| Crystal | Case | Method | Remark | Reaction energy relative to isolated adsorbed species, without coadsorbate interactions [eV] |
|---|---|---|---|---|
| CH3C(C)C(CH2)(CH3)O* dissociation to CH3C(C)C(CH)(CH3)O* + H* at the (0001) surface of ruthenium | - | optB88-vdW//rev-vdW-DF2 | not checked against measurements | 0.01 |
| dissociation of adsorbed MoOCl4 into adsorbed MoCl4 and O on Cl-precovered Mo(110) (5.3 Cl atoms per nm²) | A = 1.12 nm² | optB88-vdW//rev-vdW-DF2 | this method puts whole depositions too far uphill; the layer rearranges into a higher form than its reference, and a lower one may exist; it may split as it lands | -0.84 |